DFT results

We ran ωB97X-D3(BJ) on gaseous TeMe(NEt2)⁺ (doublet, cation of: (diethylamido)(methyl)tellurium) (remark: the ion is at best metastable) and found that its Te partial atomic charge (Hirshfeld) is 0.52 e, its Hirshfeld charge on the CH₃ ligand is 0.11 e, its Hirshfeld fragment charge q(NEt2) is 0.37 e, its Hirshfeld spin population ρ_spin(Te) is 0.47, its Hirshfeld spin population ρ_s(CH₃) is 0.03 and its Hirshfeld spin population of the diethylamido group is 0.50.